First-principles data

We ran optB88-vdW//rev-vdW-DF2 on Al(CH3)3* → Al(CH3)2* + CH3* on Ru(0001) with 5.9 CH3/nm² preadsorbed (in-plane cell area 1.02 nm²) (remark: the same calculation in rev-vdW-DF2 missed its lab check on clean surfaces' barriers; the layer rearranges into a higher form than its reference, and a lower one may exist) and found that its activation barrier from the adsorbed reactant is 0.34 eV and its energy of the transition state relative to the gas-phase reactant is -0.91 eV.
When the reaction Ti(N(CH3)2)2(Cp)* → Ti(N(CH3)2)2* + (Cp)* on Al-terminated γ-TiAl(110) is calculated with r2SCAN+rVV10//rev-vdW-DF2 (remark: the same calculation in rev-vdW-DF2 missed its lab check; the saddle has no imaginary mode on a rigid slab; DFT didn't follow the whole path; the slab's lower magnetic state isn't used), the activation barrier from the adsorbed reactant is 1.55 eV.